Calculated properties

Crystal	Space group	System	Functional	Remark	Result	measured
Sr₃GeN₃	R-3, No. 148	(0001)-oriented surface, 3 Sr termination above Ge	r²SCAN	-	surface formation energy 0.70 J m⁻²	-
FePSe	P2₁/c, No. 14	(001)-oriented surface, P termination above Se, from the bulk band edges	r²SCAN	-	valence band maximum below the vacuum level 5.32 eV	-
CaCu5-type LaCu5	P6/mmm	(10-11) surface, ending in half a plane of Cu over Cu and Cu and, on the other side, ending in half a plane of Cu over LaCu2	r²SCAN	-	mean surface energy γ 1.37 J m⁻²; azimuthally averaged mean surface stress (tensile > 0) 1.4 N/m	-
PZT 75/25 (Pb₄Zr₃TiO₁₂)	Pm, No. 6	O vacancy, 1b lattice site, (x, y, z) = (0.11, 0.5, 0.43), growth limit where this defect forms most easily	r²SCAN with HSE06 band edges	further charges may be stable; The perfect crystal gains by a distortion that a defect or a carrier set off in another calculation, so it is probably unstable at 0 K, and these numbers are for the undistorted form	defect formation enthalpy with the Fermi energy at midgap 0.41 eV	-
La3Pt4	R-3	(10-11) surface, ending in La over Pt	r²SCAN	-	workfunction 2.90 eV	-
ordered Hf₀.₅Ti₀.₅O₂	I4₁/a, No. 88	(001)-oriented surface, 2 O termination above HfTi, from the bulk band edges	HSE06	-	valence band maximum below the vacuum level 8.68 eV	-
Sr5Al2As6	Pbam	(110) surface, ending in Al over As, from the bulk band edges	HSE06	-	electron affinity χ 3.69 eV	-
Rb₃Ac₂BiS₆	C2/m, No. 12	Ni incorporated on the Bi sublattice	DD-RSH-CAM	-	(1-/2-) thermodynamic transition level above the valence band edge 3.87 eV; (1-/2-) thermodynamic transition level below the conduction band edge 0.46 eV	-
RbBaScSi3O9	P21/c	Zr on Sc's site	r²SCAN with HSE06 band edges	further charges may be stable	unpaired-spin count for q = +1 0.00; unpaired-spin count for q = 0 1	-
monoclinic HfO2	P21/c	Sn on Hf's site next to Sr on Hf's site	PBE0	-	complex binding energy (energy released on pairing) for Sn_Hf⁰ + Sr_Hf²⁻ ⇌ (Sn_Hf–Sr_Hf)²⁻ 0.21 eV	-
AlF3	Cmcm	interstitial Al	HSE06	-	(3+/1+) thermodynamic transition level above the valence band edge 4.43 eV; (3+/1+) thermodynamic transition level below the conduction band edge 5.82 eV; (1+/0) thermodynamic transition level above the valence band edge 8.62 eV; donor ionization energy (1+/0) 1.64 eV	-
SrCoRuO₆	P312, No. 149	(11-22)-oriented surface, O termination above 2 O	r²SCAN+U	-	mean in-plane tensile surface stress 0.7 N/m	-
ZrSe3	P21/m	P on Se's site, site 2e at 0.04 0.25 0.83	r²SCAN+rVV10 with HSE06 band edges	-	ZPL position for electron capture by a center of charge 0 0.60 eV; reorganisation energy λ for electron capture by a centre of charge 0 0.24 eV; average phonon energy ⟨ħω⟩ for electron trapping at a defect of charge 0 25 meV; lower-bound Huang-Rhys factor for capture of an electron by the defect with charge 0 9.7; classical ΔEb for nonradiative electron capture at charge 0 0.14 eV; emission maximum assuming radiative electron capture by a center of charge 0 0.36 eV	-
Na₆MnO₄	P6₃mc, No. 186	(11-20)-oriented surface, Na (out of NaO) termination above O (out of NaO) and Na	r²SCAN+U	-	surface formation energy 0.56 J m⁻²	-
Cs2SiAs2	Ibam	(110) surface, ending in Cs over As, from the bulk band edges	HSE06	The ionisation energy lies outside the usual range, so it may be wrong	electron affinity χ 0.00 eV	-
2H-silicon carbide	-	B incorporated on the C sublattice	r²SCAN with HSE06 band edges	-	acceptor ionization energy (0/1-) 0.82 eV; (0/1-) thermodynamic transition level below the conduction band edge 2.34 eV	SiC (4H, P63mc): defect level above the valence band = 300 meV (for B, acceptor, shallowest site); SiC (6H, P63mc): defect level above the valence band = 698 meV (for B, acceptor, hexagonal site, photoluminescence)
Y₂Hf₂O₅Se₂	I4/mmm, No. 139	F incorporated on the Se sublattice	r²SCAN with HSE06 band edges	-	(1+/0) thermodynamic transition level above the valence band edge 3.06 eV; donor ionization energy (1+/0) 0.04 eV	-
O3-NaRhO2	R-3m	self-trapped electron	r²SCAN	-	polaron self-trapping energy 0.19 eV; level position below the CBM 1.01 eV; lattice deformation energy 0.82 eV	-
NdNiC₂	Amm2, No. 38	(011)-oriented surface, a half layer of Nd termination above C and, on the other side, a half layer of Nd termination above Ni	r²SCAN	-	mean surface energy γ 1.85 J m⁻²; azimuthally averaged mean surface stress (tensile > 0) 0.1 N/m	-
BiRhS	P213	P on S's site, in the growth that favours it most	r²SCAN with HSE06 band edges	-	defect formation enthalpy with the Fermi energy at midgap 1.00 eV	-
ZnMo₂O₄	Fd-3m, No. 227	(111)-oriented surface, a half layer of Mo termination above Zn, from the bulk band edges	HSE06	-	electron affinity χ 1.25 eV	-
Sc₂PtZn	Fm-3m, No. 225	(110)-oriented surface, Sc₂PtZn termination above Sc₂PtZn	r²SCAN	-	workfunction 3.74 eV	-
tin sesquioxide (Sn₂O₃)	R-3, No. 148	O vacancy	r²SCAN+rVV10 with HSE06 band edges	-	unpaired-spin count for q = +2 0.00; unpaired-spin count for q = +1 1; unpaired-spin count for q = 0 0.00; unpaired-spin count for q = -1 1; unpaired-spin count for q = -2 0.00	-
CoSbS	Pbca	(001) surface, ending in Sb over Co, from the bulk band edges	HSE06	-	valence band maximum below the vacuum level 5.52 eV	-
Ho₅Sb₃	P6₃/mcm, No. 193	(10-11)-oriented surface, a half layer of Ho termination above Sb	r²SCAN+rVV10	-	mean in-plane tensile surface stress 1.2 N/m	-
K2GeF6	P-3m1	K vacancy	HSE06	further charges may be stable	acceptor ionization energy (0/1-) 0.63 eV; (0/1-) thermodynamic transition level below the conduction band edge 8.12 eV	-
tetragonal copper manganese arsenide	-	(100)-oriented surface, MnCuAs termination above MnCuAs	r²SCAN	-	surface formation energy 1.03 J m⁻²	-
orpiment (arsenic trisulfide)	P2₁/c, No. 14	F incorporated on the S sublattice, atomic position 4e: 0.06, 0.71, 0.12	r²SCAN+rVV10 with HSE06 band edges	-	ZPL position for electron capture by a center of charge +1 1.42 eV; reorganisation energy λ for electron capture by a centre of charge +1 0.85 eV; emission maximum assuming radiative electron capture by a center of charge +1 0.57 eV; PL band width W(300 K) for electron capture by the +1 state 0.51 eV	-
TlSn₂Br₅	I4/mcm, No. 140	(001)-oriented surface, a half layer of Tl termination above 2 Br	r²SCAN+rVV10	-	vertical relaxation of surface thallium (negative towards the centre of the slab) -0.41 Å	-
Mg(NO₃)₂·2H₂O	P2₁/c, No. 14	(001)-oriented surface, O termination above a half layer of O and N, from the bulk band edges	HSE06	-	electron affinity χ 3.79 eV	-
KYO₂	R-3m, No. 166	(0001)-oriented surface, a half layer of K termination above O	r²SCAN	The ionisation energy lies outside the usual range, so it may be wrong	vertical relaxation of surface potassium (negative towards the centre of the slab) -0.30 Å	-
La₆TiGe₂S₁₄	P3, No. 143	-	r²SCAN	-	net magnetization 0.00 μ_B/atom	-